DFT results

Compound	Symmetry	Case	Functional	Remark	ΔE_sub [eV]
LaGa3	C2/m	Zn substituting for Ga (site 3 of 3), 1 in 24	SevenNet-l3i5 (machine-learned potential)	-	0.09
La3RhPt2In3	P31m	lead substituting for indium (PbIn), 1 in every 9 substituted	mBEEF	doubtful: it includes the strain energy of another functional's geometry	0.07
Mg3La3AuIn2	P31m	mercury substituting for indium (HgIn), 1 in every 12 substituted	OFR2	doubtful: it includes the strain energy of another functional's geometry	0.16
Mg4STe3	Pmn21	Cl substituting for S, 1 in 4	hybrid DFT (HSE06)	doubtful: it includes the strain energy of another functional's geometry	2.06
AcScO3	Imma	strontium substituting for actinium (SrAc), 1 in every 8 substituted	r2SCAN+D3(BJ)-ATM	-	3.85
Sr2ZnSi2O7	P-42_1m	antimony substituting for zinc (SbZn), 1 in every 4 substituted	DFT (r2SCAN)	doubtful: two programs disagree under PBEsol	4.49
Ca2Ir5B4	Fmmm	gold substituting for iridium (AuIr) (site 3 of 3), 1 in every 15 substituted	TM	doubtful: it includes the strain energy of another functional's geometry	1.60
InS	Pnnm	silicon substituting for sulfur (SiS), 1 in every 16 substituted	DFT-PBEsol	-	2.85
SnGe2Si5	Amm2	Pb substituting for Sn, 1 in 4	DFT (r2SCAN)	-	0.69
Ga2S2Te	I4_1md	bromine substituting for tellurium (BrTe), 1 in every 6 substituted	hybrid DFT (HSE06)	-	0.83
Ag2HPS4	P1	arsenic substituting for phosphorus (AsP), 1 in every 4 substituted	DFT (r2SCAN)	-	0.97
Ca3Pt2Rh2Ge4	C2/m	indium substituting for germanium (InGe) (3-fold site), 1 in every 12 substituted	hybrid DFT (HSE06)	-	0.69
Mg2SiO4	Cmc2_1	germanium substituting for magnesium (GeMg) (6-fold site), 1 in every 20 substituted	r2SCAN+D3(BJ)	-	6.20
ordered Si0.5Ge0.375Sn0.125	Cmm2	boron substituting for silicon (BSi) (next to 1 Ge, 2 Si and 1 Sn), 1 in every 16 substituted	DFT (r2SCAN)	doubtful	0.72
ZnSe	P4_2/mnm	phosphorus substituting for selenium (PSe), 1 in every 16 substituted	DFT (LDA)	doubtful: it includes the strain energy of another functional's geometry	1.90
GaAl3As2Sb2	P-4m2	silicon substituting for gallium (SiGa), 1 in every 4 substituted	r2SCAN-L	doubtful: it includes the strain energy of another functional's geometry	1.67
Y5Ge6	Cmmm	antimony substituting for germanium (SbGe) (9-fold site), 1 in every 18 substituted	TM	doubtful: it includes the strain energy of another functional's geometry	0.31
L12 TiIr3	Pm-3m	Ag substituting for Ir, 1 in 24	DFT-PBEsol	-	1.50
zincblende InP	-	palladium substituting for indium (PdIn), 1 in every 16 substituted	DFT (r2SCAN)	-	1.99
MgMnSn	P4/nmm	zinc substituting for magnesium (ZnMg), 1 in every 8 substituted	DFT (r2SCAN)	-	0.66
ZnAl2Se3Te	P1	silver substituting for zinc (AgZn), 1 in every 5 substituted	BLYP+D3(BJ)	doubtful: it includes the strain energy of another functional's geometry	1.83
WC-type ZrTe	-	scandium substituting for zirconium (ScZr), 1 in every 18 substituted	rev-vdW-DF2	doubtful: it includes the strain energy of another functional's geometry	-0.41
Mg2AuAg	Fm-3m	cadmium substituting for magnesium (CdMg), 1 in every 16 substituted	hybrid DFT (HSE06)	doubtful: it includes the strain energy of another functional's geometry	0.44
Rb2CaBr4	C2/m	S substituting for Br (next to 2 Ca), 1 in 20	BEEF-vdW	doubtful: it includes the strain energy of another functional's geometry	2.54
AgZnPO4	I-4	silicon substituting for phosphorus (SiP), 1 in every 5 substituted	r2SCAN+rVV10	-	0.61
Mn2Ta2O7	C2/m	V substituting for Ta, 1 in 6	DFT (r2SCAN)	not the ground state	1.35
CaFeIrP2	I-4m2	S substituting for P, 1 in 10	DFT (LDA)	doubtful: it includes the strain energy of another functional's geometry	1.26
alpha-PbO2-type GeO2	Pbcn	Pt substituting for Ge, 1 in 16	TM	doubtful: it includes the strain energy of another functional's geometry	4.00
Cd6STe5	P3m1	silver substituting for cadmium (AgCd) (site 4 of 6), 1 in every 18 substituted	DFT-PBEsol	-	1.17
VCo2NiSi5	P3m1	indium substituting for silicon (In_Si) (site 1 of 5), 1 in every 20 substituted	r2SCAN+rVV10	-	1.65
P	-	O substituting for P in a sheet, 1 in 48	DFT-PBEsol	-	-0.75
cinnabar-type HgSe	-	rhenium substituting for mercury (ReHg), 1 in every 12 substituted	DFT (r2SCAN)	-	2.53